DFT results

When LuInSi2O7 [C2] is calculated with HSE06 (remark: doubtful: it includes the strain energy of another functional's geometry), the formation energy referenced to the C2/m phases of In2Si2O7 and Lu2Si2O7 is 5.465 meV atom⁻¹.